crystal & system & functional & remark & ΔE$_{TS}$ relative to the clean surface (gas-phase reference for both) [eV] \\
\hline
the reaction Ru(dmbd)(CO)3* → Ru(CO)3* + dmbd* on Ru(10-15) precovered with 11.8 H per nm² & 1.69 nm² cell, dmbd: 2,3-dimethylbutadiene & optB88-vdW//rev-vdW-DF2 & the same calculation in rev-vdW-DF2 missed its lab check on clean surfaces' barriers; the clean surface was searched harder than the layer; DFT didn't follow the whole path; it binds differently on the clean surface & 2.35 \\
reaction Rh(EtCp)(cod)* → Rh(cod)* + (EtCp)* on Rh(211) precovered with 7.9 NH per nm² & 1.78 nm² cell, cod: 1,5-cyclooctadiene & RPBE//rev-vdW-DF2 & the clean surface was searched harder than the layer; only an estimate, as no saddle converged; it binds differently on the clean surface & 2.57 \\